DFT results

Task: estimate the r2SCAN with a full core hole result for an O atom (neighbours In at 2.10 Å (which has 5 O), In at 2.14 Å (5 O), In at 2.19 Å (5 O); 3.18 Å from the defect) at an O vacancy (charge +2; the missing O was bonded to 3 In; nearest metals In at 2.3 Å, In at 2.5 Å, In at 3.2 Å, In at 3.6 Å and In at 3.7 Å) in amorphous ternary oxide containing indium and zinc in a mole ratio of 5 to 1 (1 eV broadening applied, energy calibrant: measured ZnO peak) (remark: such values missed their lab check; a learned potential made the glass; includes a lasting rearrangement of the glass).
Answer: O K-edge NEXAFS peak position (5th of 5) 545.6 eV